{"formula": "BaSi2", "sg": "P4332", "xc": "GGA-PBEsol", "full-QHA α_V/3 at 300 K (PBEsol) [10⁻⁶/K]": 12.3, "proportion of the expansion from γ > 0 modes offset by γ < 0 modes at 300 K in PBEsol [%]": 0.0, "expt.": "BaSi2 (Pnma): linear thermal expansion coefficient = 8.2 10⁻⁶/K (293 to 923 K)"}
{"formula": "Hf5Ge3C", "sg": "P63/mcm", "xc": "GGA-PBEsol", "full-QHA α_V/3 at 300 K (PBEsol) [10⁻⁶/K]": 8.1, "proportion of the expansion from γ > 0 modes offset by γ < 0 modes at 300 K in PBEsol [%]": 0.0, "mean linear CTE mismatch vs 8 × 10⁻⁶/K (300–1000 K, PBEsol) [10⁻⁶/K]": 0.2}
{"formula": "CaPr₂Cu₄P₄", "sg": "P3̄m1, no. 164", "xc": "GGA-PBEsol", "full-QHA α_V/3 at 300 K (PBEsol) [10⁻⁶/K]": 12.2, "proportion of the expansion from γ > 0 modes offset by γ < 0 modes at 300 K in PBEsol [%]": 0.0}
{"formula": "DyThN₂", "sg": "R3̄m, no. 166", "xc": "GGA-PBEsol", "full-QHA α_V/3 at 300 K (PBEsol) [10⁻⁶/K]": 7.3, "magnitude of the average linear CTE at 300 K from PBEsol [10⁻⁶/K]": 7.1}
{"formula": "Tm4IrHg3", "sg": "P4/mmm", "xc": "GGA-PBEsol", "full-QHA α_V/3 at 300 K (PBEsol) [10⁻⁶/K]": 17.2, "absolute ratio of negative- to positive-Grüneisen mode contributions to thermal expansion at 300 K (PBEsol) [%]": 0.0}
{"formula": "MgHfH4", "sg": "R-3m", "xc": "PBEsol, fully quasi-harmonic", "full-QHA α_V/3 at 300 K (PBEsol) [10⁻⁶/K]": 11.1}
{"formula": "holmium arsenide", "sg": "Fm3̄m, no. 225", "xc": "GGA-PBEsol", "full-QHA α_V/3 at 300 K (PBEsol) [10⁻⁶/K]": 10.2, "proportion of the expansion from γ > 0 modes offset by γ < 0 modes at 300 K in PBEsol [%]": 0.0}
{"formula": "DyRh2Sn", "sg": "I4/mmm", "xc": "GGA-PBEsol", "full-QHA α_V/3 at 300 K (PBEsol) [10⁻⁶/K]": 12.1, "absolute ratio of negative- to positive-Grüneisen mode contributions to thermal expansion at 300 K (PBEsol) [%]": 0.0}
{"formula": "Ga3Al4Si3As6", "sg": "R3m", "xc": "GGA-PBEsol", "full-QHA α_V/3 at 300 K (PBEsol) [10⁻⁶/K]": 3.2, "proportion of the expansion from γ > 0 modes offset by γ < 0 modes at 300 K in PBEsol [%]": 49}
{"formula": "AcB₂C₂", "sg": "I4/mcm, no. 140", "xc": "GGA-PBEsol", "full-QHA α_V/3 at 300 K (PBEsol) [10⁻⁶/K]": 4.8, "proportion of the expansion from γ > 0 modes offset by γ < 0 modes at 300 K in PBEsol [%]": 4, "magnitude of the average linear CTE at 300 K from PBEsol [10⁻⁶/K]": 4.7}
{"formula": "Sr₂Pd₂Pt₂P₃", "sg": "I4̄m2, no. 119", "xc": "PBEsol, fully quasi-harmonic", "full-QHA α_V/3 at 300 K (PBEsol) [10⁻⁶/K]": 10.2}
{"formula": "AgZnAl", "sg": "Ama2, no. 40", "xc": "GGA-PBEsol", "full-QHA α_V/3 at 300 K (PBEsol) [10⁻⁶/K]": 25.0, "proportion of the expansion from γ > 0 modes offset by γ < 0 modes at 300 K in PBEsol [%]": 0.0, "mismatch of mean α_L(300 K) with 21 × 10⁻⁶ K⁻¹ (DFT-PBEsol) [10⁻⁶/K]": 0.1}
{"formula": "SrAlSi", "sg": "P6̄m2, no. 187", "xc": "PBEsol, fully quasi-harmonic", "full-QHA α_V/3 at 300 K (PBEsol) [10⁻⁶/K]": 15.0}
{"formula": "La₃HfBi₅", "sg": "P6₃/mcm, no. 193", "xc": "GGA-PBEsol", "full-QHA α_V/3 at 300 K (PBEsol) [10⁻⁶/K]": 14.4, "proportion of the expansion from γ > 0 modes offset by γ < 0 modes at 300 K in PBEsol [%]": 0.0, "mean linear CTE mismatch vs 8 × 10⁻⁶/K (300–1000 K, PBEsol) [10⁻⁶/K]": 5.4}
{"formula": "Ti₃Tc₂Si₃C", "sg": "P6₃/mcm, no. 193", "xc": "GGA-PBEsol", "full-QHA α_V/3 at 300 K (PBEsol) [10⁻⁶/K]": 7.6, "proportion of the expansion from γ > 0 modes offset by γ < 0 modes at 300 K in PBEsol [%]": 0.0}
{"formula": "LaTh", "sg": "Fd3̄m, no. 227", "xc": "GGA-PBEsol", "full-QHA α_V/3 at 300 K (PBEsol) [10⁻⁶/K]": 11.1, "absolute ratio of negative- to positive-Grüneisen mode contributions to thermal expansion at 300 K (PBEsol) [%]": 2}
{"formula": "Hf₃Zr₃N", "sg": "R3, no. 146", "xc": "PBEsol, fully quasi-harmonic", "full-QHA α_V/3 at 300 K (PBEsol) [10⁻⁶/K]": 6.6}
{"formula": "NaMgHgBi", "sg": "F-43m", "xc": "GGA-PBEsol", "full-QHA α_V/3 at 300 K (PBEsol) [10⁻⁶/K]": 33.2, "proportion of the expansion from γ > 0 modes offset by γ < 0 modes at 300 K in PBEsol [%]": 0.0, "adiabatic temperature rise per unit pressure at 300 K (PBEsol) [K/GPa]": 14.7}
{"formula": "ScNbGaC", "sg": "P6̄m2, no. 187", "xc": "PBEsol, fully quasi-harmonic", "full-QHA α_V/3 at 300 K (PBEsol) [10⁻⁶/K]": 7.3}